Calculated properties

α-cristobalite SiO<sub>2</sub>(101) surface with 4.9 single silanol groups/nm², reaction O-H* + SiMe3(NHSiMe3) + H2O → O-SiMe3* + SiMe3(NH2) + H2O (first ligand exchange), A<sub>cell</sub> = 1.63 nm²; r2SCAN+rVV10; d(Si–O) of the new bond in the product 1.67 Å
hydroxylated α-Al<sub>2</sub>O<sub>3</sub>(0001), with 15.3 bridging OH per nm², reaction O-H* + (O)2SiCl2* → (O)3SiCl* + HCl (later ligand exchange; following O-H* + SiCl4 → O-SiCl3* + HCl and then O-H* + O-SiCl3* → (O)2SiCl2* + HCl; the grafted Si is bonded to two O of the surface), A<sub>cell</sub> = 1.37 nm²; r2SCAN+rVV10; d(Si–O) of the new bond in the product 1.62 Å